Computed values

At the r2SCAN+U level, SrV₂(AsO₄)₂F₂ in No. 1 shows a maximum on-site magnetic moment of 1.53 Bohr magnetons, a spontaneous magnetization of 0.00 T and an energy advantage of parallel spin alignment over the best alternative arrangement of -1 meV per magnetic atom.

According to r2SCAN, FeTi₃S₆ in No. 163 has a maximum on-site magnetic moment of 3.38 Bohr magnetons, a spontaneous magnetization of 0.00 T, a Fermi-level spin polarization magnitude of 0.00 % and an energy advantage of parallel spin alignment over the best alternative arrangement of -14 meV per magnetic atom. In experiments on FeTi3S6 (phase not stated), the saturation moment per atom is 0.21 μB (saturation moment, per intercalated metal atom).

According to r2SCAN+rVV10, La3ZnSn2 in Pnma (remark: the magnetic order is undecided) has a maximum on-site magnetic moment of 0.16 Bohr magnetons, a spontaneous magnetization of 0.07 T, a Fermi-level spin polarization magnitude of 65 % and an energy advantage of parallel spin alignment over the best alternative arrangement of 3 meV per magnetic atom.

According to r2SCAN+U, Ni₂FePdO₆ in No. 146 (remark: the magnetic order is undecided) has a maximum on-site magnetic moment of 3.92 Bohr magnetons, a spontaneous magnetization of 0.23 T, a Fermi-level spin polarization magnitude of 100 % and an energy advantage of parallel spin alignment over the best alternative arrangement of -23 meV per magnetic atom.